DFT results

Calculations on In2Ga2Se3Te3 (P2/m) with r2SCAN (remark: doubtful: it includes the strain energy of another functional's geometry) yield a formation energy of -0.42 eV/atom.